Computed values

[r²SCAN] Pd-for-Ni substitution in amorphous Ni55W45, mean value over the sites sampled (remark: not checked against measurements; a learned potential made the glass): substitution energy with bulk Pd and bulk Ni as reference states = 0.46 eV
[RPBE on rescaled rev-vdW-DF2 geometries] Si/Ti-terminated (131) surface of C54-structured TiSi2 containing one I-on-Si point defect at a depth of 0.5 Å, unit cell with a < b < c, I leaves the site during geometry optimization (remark: the same calculation in rev-vdW-DF2 missed its lab check on pure metals; metastable, as the impurity lies lower away from the site): substitution energy of I for Si (I referenced to gas-phase HI minus ½ H2, Si to solid Si) = 0.32 eV, segregation energy relative to the equivalent site 4.6 Å below the surface (negative if this site is favored) = -2.48 eV
[BEEF-vdW on rescaled rev-vdW-DF2 geometries] Al(111) with one Al atom 2.4 Å below the surface replaced by Nb (remark: the same calculation in rev-vdW-DF2 missed its lab check on pure metals): reaction energy ΔE for host + Nb(s) → Nb-substituted host + Al(s) = -0.82 eV, segregation energy relative to the equivalent site 4.7 Å below the surface (negative if this site is favored) = 0.37 eV
[r2SCAN+rVV10 on rescaled rev-vdW-DF2 geometries] Mo(111) with one top-layer Mo atom replaced by In (remark: the same calculation in rev-vdW-DF2 missed its lab check on pure metals): In-on-Mo defect formation energy E_f (chemical potentials: gas-phase InH3 − 3/2 H2 for In, elemental solid for Mo) = -3.46 eV, segregation energy relative to the equivalent site 5.2 Å below the surface (negative if this site is favored) = -2.77 eV
[rev-vdW-DF2] Rh in place of one Nb atom 2.2 Å below the Nb(110) surface (remark: this method missed its lab check on pure metals): reaction energy ΔE for host + Rh(s) → Rh-substituted host + Nb(s) = -0.86 eV, segregation energy relative to the equivalent site 4.6 Å below the surface (negative if this site is favored) = 0.49 eV
[RPBE on rescaled rev-vdW-DF2 geometries] Rh in place of one Si atom 4.2 Å below the Si-terminated MnP-type RhSi(011) surface, axes b < a < c (remark: the same calculation in rev-vdW-DF2 missed its lab check on pure metals): reaction energy ΔE for host + Rh(s) → Rh-substituted host + Si(s) = 3.21 eV
[r2SCAN+rVV10 on rescaled rev-vdW-DF2 geometries] Hf in place of one Si atom 1.6 Å below the Ni/Si-terminated NiSi(010) surface, axes b < a < c (remark: the same calculation in rev-vdW-DF2 missed its lab check on pure metals; metastable, as a structure with a displaced host atom lies lower): reaction energy ΔE for host + Hf(s) → Hf-substituted host + Si(s) = 0.36 eV, segregation energy relative to the equivalent site 5.0 Å below the surface (negative if this site is favored) = -0.46 eV
[RPBE on rescaled rev-vdW-DF2 geometries] Pd substituting for one Ru atom 0.8 Å beneath the stepped Ru(10-15) surface (remark: the same calculation in rev-vdW-DF2 missed its lab check on pure metals): reaction energy ΔE for host + Pd(s) → Pd-substituted host + Ru(s) = -0.10 eV, segregation energy relative to the equivalent site 3.9 Å below the surface (negative if this site is favored) = -0.62 eV
[r2SCAN+rVV10 on rescaled rev-vdW-DF2 geometries] one Ga atom filling a single Si vacancy 2.6 Å beneath the Si/Ti-terminated (0001) facet of Ti5Si3 (remark: the same calculation in rev-vdW-DF2 missed its lab check on pure metals; the slab may have a lower magnetic state): Ga-on-Si defect formation energy E_f (chemical potentials: gas-phase GaH3 − 3/2 H2 for Ga, elemental solid for Si) = -0.79 eV, segregation energy relative to the equivalent site 5.1 Å below the surface (negative if this site is favored) = -0.04 eV
[rev-vdW-DF2] single Pd-for-Co substitution 2.1 Å under the mixed Al–Co termination of CoAl(110) (remark: this method missed its lab check on pure metals): E_f(Pd_Co) vs. solid Pd and FM bulk Co = -0.45 eV, segregation energy relative to the equivalent site 4.1 Å below the surface (negative if this site is favored) = -0.30 eV
[BEEF-vdW on rescaled rev-vdW-DF2 geometries] substitutional S replacing one Ti atom at a depth of 4.2 Å beneath the TiN(100) surface (remark: the same calculation in rev-vdW-DF2 missed its lab check on pure metals): incorporation energy of S in place of Ti (vs. gaseous H2S less H2 for S, crystalline Ti for the removed atom) = 7.41 eV
[rev-vdW-DF2] Cu in place of one N atom 0.8 Å below the N-terminated ε-TaN(10-11) surface, Cu relaxes off the site (remark: this method missed its lab check on pure metals): substitutional formation energy of Cu on the N site relative to bulk Cu and NH3(g) − 3/2 H2 = 2.02 eV, segregation energy relative to the equivalent site 4.8 Å below the surface (negative if this site is favored) = -4.67 eV
[r2SCAN+rVV10 on rescaled rev-vdW-DF2 geometries] Ni in place of one Sc atom 2.6 Å below the Sc-terminated ScSi(010) surface, axes c < a < b, Ni relaxes off the site (remark: the same calculation in rev-vdW-DF2 missed its lab check on pure metals): ΔE_subst with ferromagnetic Ni(s) as source and Sc(s) as sink = 2.51 eV, segregation energy relative to the equivalent site 4.8 Å below the surface (negative if this site is favored) = -0.06 eV
[r²SCAN] Pt-for-Ti substitution in amorphous TiB2, mean value over the sites sampled (remark: not checked against measurements; a learned potential made the glass): substitution energy with bulk Pt and bulk Ti as reference states = 1.66 eV
[RPBE on rescaled rev-vdW-DF2 geometries] Nb_Si in NbSi2(10-12) (Si termination, depth 1.9 Å) (remark: the same calculation in rev-vdW-DF2 missed its lab check on pure metals): reaction energy ΔE for host + Nb(s) → Nb-substituted host + Si(s) = 1.61 eV, segregation energy relative to the equivalent site 4.1 Å below the surface (negative if this site is favored) = -0.20 eV
[BEEF-vdW on rescaled rev-vdW-DF2 geometries] Ti(0001) with one Ti atom 2.2 Å below the surface replaced by Cu (remark: the same calculation in rev-vdW-DF2 missed its lab check on pure metals; magnetic, but relaxed without spin): reaction energy ΔE for host + Cu(s) → Cu-substituted host + Ti(s) = 0.26 eV, segregation energy relative to the equivalent site 4.5 Å below the surface (negative if this site is favored) = 0.17 eV
[r2SCAN+rVV10 on rescaled rev-vdW-DF2 geometries] Pd_Ni defect at a site 1.7 Å under the (100) surface of ferromagnetically ordered Ni (remark: the same calculation in rev-vdW-DF2 missed its lab check on pure metals): E_f(Pd_Ni) vs. solid Pd and FM bulk Ni = 0.31 eV, segregation energy relative to the equivalent site 5.2 Å below the surface (negative if this site is favored) = 0.04 eV
[RPBE on rescaled rev-vdW-DF2 geometries] single Rh-for-Si substitution 4.4 Å under the mixed Co–Si termination of CoSi(100) (remark: the same calculation in rev-vdW-DF2 missed its lab check on pure metals; the clean slab may be magnetic): reaction energy ΔE for host + Rh(s) → Rh-substituted host + Si(s) = 2.10 eV
[rev-vdW-DF2] Ir in place of one Si atom in the top plane of the Si-terminated tetragonal MoSi2(112) surface, Ir relaxes off the site (remark: this method missed its lab check on pure metals; a whole plane shifted sideways, so it may depend on the slab's size): reaction energy ΔE for host + Ir(s) → Ir-substituted host + Si(s) = 1.22 eV, segregation energy relative to the equivalent site 4.4 Å below the surface (negative if this site is favored) = -1.41 eV
[BEEF-vdW on rescaled rev-vdW-DF2 geometries] Sb in place of one Al atom in the top plane of the Al/Ru-terminated RuAl(110) surface (remark: the same calculation in rev-vdW-DF2 missed its lab check on pure metals): Sb-on-Al defect formation energy E_f (chemical potentials: gas-phase SbH3 − 3/2 H2 for Sb, elemental solid for Al) = -1.59 eV, segregation energy relative to the equivalent site 4.2 Å below the surface (negative if this site is favored) = -1.35 eV
[PBEsol on r2SCAN geometries] Sb-for-Ti substitution in amorphous Ti35Al15N50, mean value over the sites sampled (remark: not checked against measurements; a learned potential made the glass): substitution energy with bulk Sb and bulk Ti as reference states = 4.42 eV
[rev-vdW-DF2] substitutional H at a top-layer Al site of the Al-terminated NiAl(100) surface, H against the vacancy wall, formation of the vacancy counted (remark: this method missed its lab check on pure metals; the clean slab may be magnetic; metastable, as the impurity lies lower away from the site): substitution energy E_sub, H on Al site, μ_H = ½ μ(H2, gas), μ_Al = μ(bulk Al) = 0.78 eV